First-principles data

DFT-HSE06 run on BiAl(BO3)2 (P63/m) finished: computed E_gap = 5.4 eV
DFT-HSE06 run on Tl31Cu(P2O7)8 (No. 143) finished: computed E_gap = 3.1 eV
r2SCAN+rVV10 run on La24AcAs23 (I4/mmm) finished: computed E_gap = 0.0 eV
DFT-r2SCAN run on ScPt9In4 (P63/mmc) finished: computed E_gap = 0.0 eV